Calculated properties

r2SCAN+rVV10 predicts that Cs3RbOCl2 (Immm) has a Cs 5p orbital occupancy per atom of 5.9, a VBM-referenced center of mass of the occupied Cs 5p partial DOS of -9.74 eV, a Rb 4p orbital occupancy per atom of 6.0, a VBM-referenced center of mass of the occupied Rb 4p partial DOS of -11.92 eV, an O 2p orbital occupancy per atom of 5.5 and a VBM-referenced center of mass of the occupied O 2p partial DOS of -0.91 eV.